1. W substituting for Hf near the a-HfO2/a-SiO2 interface, 0.3 Å into the amorphous HfO2 from interface 2, at a site bonded to 7 O, Fermi level at the VBM of amorphous HfO2, against bcc W and hcp Hf: HISS (remark: one site in one model; a hybrid's energy for a metal is a doubtful reference; not checked against measurements) formation energy (charge 0) 6.23 eV, formation energy (charge -1) 10.89 eV
2. Pca2₁ HfO2 with Ba on 3.12% and Mo on 3.12% of the cation sites, stress-free, one quasi-random Hf30BaMoO64 cell, uniform polarization reversal with the polar and spacer layers swapping roles: HSE06 on r²SCAN+rVV10 geometries (remark: not checked against measurements; may be too low, as this method's own top may lie elsewhere) switching barrier 36.2 meV per formula unit
3. gaseous ZnMe(dmp), name: (3-dimethylaminopropyl)(methyl)zinc: binary-encounter-Bethe (BEB) theory on G0W0 levels//ωB97X-D3(BJ) (remark: not checked against measurements) total electron-impact ionization cross section at 70 eV 23.0 Å², total electron-impact ionization cross section at 100 eV 22.7 Å², total electron-impact ionization cross section at 200 eV 18.6 Å², total electron-impact ionization cross section at 500 eV 11.4 Å², total electron-impact ionization cross section at 1000 eV 7.07 Å²
4. cubic GaSb [F-43m, No. 216], lattice Sb atom given an initial recoil energy, bonded to 4 Ga, 144-atom cell at 0 K, kicked along [0.75 0.4 1], 54° from pointing at a bonded neighbour, on a line that passes 1.4 Å from the Sb atom 4.1 Å ahead, one trajectory after a recoil of 13.1 eV: PBEsol on r²SCAN geometries (remark: not checked against measurements) potential energy over the perfect crystal's (at the trajectory's highest frame) 9.72 eV
5. c-Si, Al_i center, charge +2, Td symmetry: RPBE at r²SCAN's lattice mean distance from Al to 4 Si neighbours (for the defect's Al, 64-site cell, one k-point) 2.485 Å
6. zinc-blende ZnS(110), with one H2S for each top Zn, a third of them split into SH and H, band of the wag of SH2 bonded to Zn (mixed with the rock of SH2 bonded to Zn; the higher in wavenumber of 2 such; one mode per cell) at the reacting site after the step S-H* + SiMe3(NMe2) → S-SiMe3* + HNMe2, 1.2 nm² cell: r²SCAN+rVV10 (remark: the product may have lower forms) harmonic wavenumber 724 cm-1, harmonic wavenumber with D in place of H 519 cm-1
7. ZB InP, nearest-neighbor Si_In–Mg_In pair, charge 0, Cs symmetry, local vibrational mode: the 12th highest of 12 found about its light atoms, in a phonon gap: r2SCAN meta-GGA (remark: further local modes may be missing) share of the mode's kinetic energy (on the defect's Mg) 0.27, share of the mode's kinetic energy (on a P 2.54 Å from the defect's Mg) 0.08, share of the mode's kinetic energy (on the defect's Si) 0.08, share of the mode's kinetic energy (on a P 2.51 Å from the defect's Mg, the higher in share of 2 such) 0.06, share of the mode's kinetic energy (on a P 2.31 Å from the defect's Si) 0.05, share of the mode's kinetic energy (on a P 2.32 Å from the defect's Si) 0.03
8. clean (0001)-oriented ruthenium surface, one impact of a neutral 25 eV Ar atom, incident along the normal, on a line that passes 0.77 Å from Ru at the top and 1.30 Å from Ru 2.0 Å below the top, slab at 0 K, depths below the host's highest atom, negative above it: r²SCAN molecular dynamics (remark: one trajectory, not a mean) kinetic energy of the projectile (at 1.2 fs) 25.02 eV, kinetic energy of the projectile (at 7.1 fs) 24.95 eV, kinetic energy of the projectile (at 13 fs) 24.75 eV, kinetic energy of the projectile (at 19 fs) 23.55 eV, kinetic energy of the projectile (at 25.5 fs) 14.38 eV, kinetic energy of the projectile (at 28.6 fs) 6.86 eV
9. C [Fd-3m], Be on C's site next to S on C's site, charge -1, spin 1/2, about Cs symmetry, nucleus: Be with 3 C at 1.61 Å and 1 S at 1.76 Å, part of the defect, 1.76 Å from the atom with the most spin: HSE06 hybrid DFT net p spin on the atom (in its PAW sphere) -0.006 electrons
10. HfZrO4 [P-1, No. 2], As_O center, an ordered alloy, on the 2i site with 1 Hf + 2 Zr + 1 O neighbours at a mean 2.20 Å, with the pure elements as reservoirs: HSE06 hybrid DFT (remark: an unsure finite-size correction; not checked against measurements) formation energy with Fermi level at valence band top (charge +7) -6.76 eV
11. borophosphosilicate glass with three B and two P to 14 Si (modelled as Si28B6P4O75), reaction P=O + HCl → P(Cl)-OH of one molecule with one P=O bond, lowest found in a search over such bonds: r²SCAN+rVV10 (remark: barely checked against measurements; the glass is a bond-switching model; probably about 0.2 eV too low, to judge by coupled cluster on molecules; the molecule may have easier ways to react) transition-state energy (relative to the free gas and the empty glass) 0.48 eV
12. SiO2/4H-SiC(11-20) interface, Si on C's site (charge +2; 0.3 Å into the 4H-SiC from the interface; nearest its centre are Si at 0.0 Å, O at 1.6 Å and C at 1.7 Å) in a stack: PBEsol on HSE06 geometries (remark: atoms' shifts narrowly missed their lab check; one small model of the interface; includes a wider rearrangement of the stack; atoms move off their sites) initial-state Si 2p binding-energy shift caused by the defect (one atom 2.9 Å from the defect's centre, the lower in value of 2 sorts there) 0.16 eV, initial-state Si 2p binding-energy shift caused by the defect (one atom 2.9 Å from the defect's centre, the higher in value of 2 sorts there) 0.33 eV, initial-state Si 2p binding-energy shift caused by the defect (one atom 3.1 Å from the defect's centre) 0.80 eV, initial-state Si 2p binding-energy shift caused by the defect (one atom 3.2 Å from the defect's centre) 1.50 eV, initial-state Si 2p binding-energy shift caused by the defect (one atom 3.4 Å from the defect's centre) 0.51 eV, initial-state C 1s binding-energy shift caused by the defect (one atom 3.4 Å from the defect's centre) 0.71 eV
13. Mo at the coincidence-lattice interface between Ir(111) and Si-terminated 3C-SiC(111), one solute atom per 0.77 nm², matched at 4:3 surface cells, rotated by 30°, SiC strained by 1.9% and 1.9%: r2SCAN meta-GGA (remark: not checked against measurements; an idealized interface, with no sites tried inside the SiC; the conductor would break within itself first) free-surface segregation energy from a substitutional site in bulk Ir (negative if bound) (solute on the Ir fracture surface) -0.35 eV
14. outward C diffusion at the Al-terminated (110) surface of γ-TiAl, indices of the four-atom cell, 1.5 C atoms/nm², from its most stable site 2.15 to 5 Å deep to that up to 2.15 Å deep: rev-vdW-DF2 + harmonic transition-state theory (remark: not checked against measurements; a whole plane shifted sideways, so it may depend on the slab's size) log10 of the rate constant in s⁻¹ (200 °C) -11.1, log10 of the rate constant in s⁻¹ (300 °C) -6.9, log10 of the rate constant in s⁻¹ (400 °C) -3.9
15. the reaction chd* → cyclo[CH2CHCHCHCHCH]* + H* on Mo(110) precovered with 10.7 O per nm², 1.12 nm² cell, chd: 1,3-cyclohexadiene: optB88-vdW//rev-vdW-DF2 (remark: the same calculation in rev-vdW-DF2 missed its lab check on clean surfaces' barriers; the layer has a lower arrangement that the search missed; the layer rearranges into a higher form than its reference, and a lower one may exist; any barrier to entering the layer is left out) energy of the transition state relative to the gas-phase reactant -1.56 eV
16. a-GeSe2, reaction Ge-Se + HF → Ge-F + H-Se of one molecule with one Ge-Se bond, at one 2.56 Å bond picked for a low transition state, with the attacked Ge bonded to 2 Se, and the leaving Se to 2 Ge at an angle of 111° to the bond: PBE0-D3(BJ) on r²SCAN+rVV10 geometries (remark: a learned potential made the glass) calculated gap of the cell at Γ (before the molecule comes) 2.59 eV, calculated gap of the cell at Γ (with the molecule beside it, before it reacts) 2.59 eV, calculated gap of the cell at Γ (at the transition state) 2.54 eV, calculated gap of the cell at Γ (in the product) 2.67 eV